Calculated properties

Within RPBE//rev-vdW-DF2, the reaction CH3CH2I* → C2H5* + I* on Ru(0001) precovered with 9.8 O per nm² (1.02 nm² cell) (remark: the layer rearranges into a higher form than its reference, and a lower one may exist; a structure isn't fully relaxed) is found to have an activation energy of the reverse reaction from the separately adsorbed products of 0.85 eV. An O atom (bonded to 2 Si at 1.60 to 1.61 Å with an angle of 135°; 4.0 Å from the defect's centre; 2.3 Å into the amorphous SiO2 from the SiO2/HfO2 interface nearest the channel's lower face) at an O vacancy (charge 0; 2.5 Å into the amorphous SiO2 from the Si/SiO2 interface at the channel's lower face) in a stack of HfO2/SiO2 on Si(001) was studied in PBEsol ΔSCF on HSE06 geometries (remark: atoms' shifts narrowly missed their lab check; one small model of the interface; atoms move off their sites), where its defect-induced shift in the O 1s binding energy of the same atom equals 0.03 eV, its initial-state contribution to the O 1s core-level shift relative to the same atom without the defect equals -0.04 eV and its final-state term of ΔEB(O 1s) relative to the same atom in the defect-free model equals 0.07 eV. Within G0W0@ωB97X-D3(BJ)//ωB97X-D3(BJ), gaseous SiCl3(acac) (name: (acetylacetonato)trichlorosilane) (remark: not checked against measurements) is found to have an electron binding energy of occupied level 27, numbered downward from the highest with degenerate levels taken together of 26.2 eV, an electron binding energy of occupied level 28, numbered downward from the highest with degenerate levels taken together of 32.8 eV and an electron binding energy of occupied level 29, numbered downward from the highest with degenerate levels taken together of 33.6 eV. Within HISS, a near-interface Ga dangling bond (3 × N back bonds) with SH added, SiO2 on polar Al0.25Ga0.75N faces (0.6 Å into the Al0.25Ga0.75N from interface 1, the metal face, (0001), of Al0.25Ga0.75N against SiO2) (remark: one site in one model; shallow levels aren't counted; a lower structure may be missing; the passivant also bonds to other atoms; the passivant doesn't stay bonded at the defect; the defect moves or rebonds away from this site; a nearby site is lower; a lower state of another sort isn't counted; its depth differs with its charge) is found to have a stable defect charge at EF − EV = 0, with EV that of Al0.25Ga0.75N of 2 e and a stable charge q at the Al0.25Ga0.75N conduction-band edge Fermi level position of 0.00 e.